With HSE06 on r2SCAN geometries, we obtain for a Ga atom (bonded to 4 O; 3.05 Å from the defect) at an O vacancy holding one H (charge -1; as H on metal; the missing O was bonded to 3 Ga; nearest metals Ga at 1.7 Å, Ga at 1.7 Å, Ga at 2.0 Å, Ga at 3.3 Å and Ga at 3.3 Å) in Ga2O3 in the amorphous phase (remark: such values missed their lab check; a learned potential made the glass; metals trap two of the electrons; the sign means little, as η is near 1) a ⁷¹Ga C_Q of -21.8 MHz.
With HSE06 on r2SCAN geometries, we obtain for a Ga atom (bonded to 4 O; to 5 O without the defect; 3.37 Å from the defect) at an O vacancy (charge +2; the missing O was bonded to 3 Ga; nearest metals Ga at 2.1 Å, Ga at 2.5 Å, Ga at 2.8 Å, Ga at 3.1 Å and Ga at 3.2 Å) in amorphous In-Ga oxide (In:Ga = 1:5) (remark: such values missed their lab check; a learned potential made the glass; the sign means little, as η is near 1) a ⁷¹Ga C_Q of -18.5 MHz.
Calculations on a Ga atom (bonded to 4 O; 3.66 Å from the defect) at an O vacancy holding one H (charge +1; as H on metal; the missing O was bonded to 1 In and 2 Ga; nearest metals Ga at 1.6 Å, Ga at 2.8 Å, In at 2.8 Å, In at 2.9 Å and Zn at 3.2 Å) in amorphous 1:2:1 indium-gallium-zinc oxide with LAK on r2SCAN geometries (remark: such values missed their lab check; a learned potential made the glass) yield a ⁷¹Ga C_Q of 14.8 MHz.
Calculations on a Ga atom (bonded to 5 O; to 4 O without the defect; 2.13 Å from the defect) at an O vacancy holding one H (charge -1; as H on metal; the missing O was bonded to 3 Ga; nearest metals Ga at 1.9 Å, Ga at 2.1 Å, Ga at 2.4 Å, Ga at 2.7 Å and Ga at 3.4 Å) in amorphous In-Ga oxide (In:Ga = 1:2) with HSE06 on r2SCAN geometries (remark: such values missed their lab check; a learned potential made the glass; it may ionize in a larger cell; metals trap two of the electrons, and in HSE06 such forms are almost never as stable as charge +1; the sign means little, as η is near 1) yield a ⁷¹Ga C_Q of -16.3 MHz.
Calculations on a Ga atom (bonded to 4 O; 3.95 Å from the defect) at an O vacancy holding one H (charge +1; as H on metal; the missing O was bonded to 3 Ga; nearest metals Ga at 1.8 Å, Ga at 1.8 Å, Ga at 2.0 Å, Zn at 2.9 Å and Ga at 3.0 Å) in a-GaZnO (Ga:Zn = 5:1) with r²SCAN (remark: such values missed their lab check; a learned potential made the glass) yield a ⁷¹Ga C_Q of 15.4 MHz and an asymmetry parameter of the nuclear quadrupole interaction of 0.48.
Calculations on a Ga atom (bonded to 4 O at 1.83 to 1.86 Å) (the highest in coupling of 3 such) in amorphous In-Ga-Zn oxide (In:Ga:Zn = 2:3:1) (defect-free, quenched sample 7) with LAK on r2SCAN geometries (remark: such values missed their lab check; a learned potential made the glass; the sign means little, as η is near 1) yield a ⁷¹Ga C_Q of 15.2 MHz.
Calculations on a Ga atom (bonded to 4 O; 3.51 Å from the defect) at interstitial H (charge -1; as H on metal; nearest metals Zn at 1.6 Å, Zn at 1.8 Å, Ga at 3.1 Å, Ga at 3.1 Å and Zn at 3.3 Å) in amorphous Ga-Zn oxide (Ga:Zn = 1:1) with HSE06 on r2SCAN geometries (remark: such values missed their lab check; a learned potential made the glass; usually not the lowest form at this charge) yield a ⁷¹Ga C_Q of -18.2 MHz.
With r²SCAN, we obtain for a Ga atom (bonded to 6 O; to 5 O without the defect; 2.37 Å from the defect) at interstitial H (charge -1; as a hydroxyl; nearest metals Zn at 2.3 Å, Ga at 2.4 Å, Zn at 2.9 Å, Ga at 2.9 Å and Ga at 3.1 Å) in a-GaZnO (Ga:Zn = 2:1) (remark: such values missed their lab check; a learned potential made the glass; metals trap two of the electrons; includes a lasting rearrangement of the glass) a ⁷¹Ga C_Q of -6.1 MHz and an asymmetry parameter of the nuclear quadrupole interaction of 0.89.
Calculations on a Ga atom (bonded to 5 O; 3.81 Å from the defect) at an O vacancy holding two H (charge 0; as two H on metals; the missing O was bonded to 2 In and 1 Ga; nearest metals Ga at 2.0 Å, In at 2.0 Å, In at 2.2 Å, Ga at 3.2 Å and Ga at 3.4 Å) in amorphous 3:2:1 indium-gallium-zinc oxide with HSE06 on r2SCAN geometries (remark: such values missed their lab check; a learned potential made the glass) yield a ⁷¹Ga C_Q of 18.4 MHz.
With LAK on r2SCAN geometries, we obtain for a Ga atom (bonded to 4 O; to 5 O without the defect; 2.46 Å from the defect) at interstitial H (charge -1; as a hydroxyl; nearest metals Ga at 2.4 Å, In at 2.4 Å, Ga at 2.5 Å, Zn at 2.6 Å and Ga at 2.7 Å) in amorphous 1:4:1 indium-gallium-zinc oxide (remark: such values missed their lab check; a learned potential made the glass; metals trap two of the electrons, and in HSE06 such forms are almost never as stable as charge +1) a ⁷¹Ga C_Q of 15.8 MHz.
Calculations on a Ga atom (bonded to 5 O; 2.91 Å from the defect) at an O vacancy holding one H (charge -1; as H on metal; the missing O was bonded to 2 In and 2 Ga; nearest metals In at 1.6 Å, In at 2.0 Å, Ga at 2.2 Å, Ga at 3.0 Å and Ga at 3.3 Å) in amorphous In-Ga oxide (In:Ga = 2:1) with r²SCAN (remark: such values missed their lab check; a learned potential made the glass; it may ionize in a larger cell; metals trap two of the electrons, and in HSE06 such forms are almost never as stable as charge +1; includes a lasting rearrangement of the glass) yield a ⁷¹Ga C_Q of -19.8 MHz and an asymmetry parameter of the nuclear quadrupole interaction of 0.54.